DFT results

rev-vdW-DF2 gives the band of the Hf-N stretch of N bonded to two C and Hf (mixed with the rock of CH3 bonded to N; symmetric N-C stretch of CH3 bonded to N; the higher in wavenumber of 2 such; one mode per cell) at the reacting site before the step O-Hf(C5H5)(NMe2)2* → O-HfH(C5H5)(NMe2)* + MeN=CH2 (earlier: HfCp(NMe2)3 binds at O-H and loses NMe2 as HNMe2) on OH-terminated α-cristobalite SiO$_{2}$(101) with 4.9 single Si-OH groups per nm² (1.6 nm² cell) an average interatomic distance in the bonds that stretch of 2.021 Å.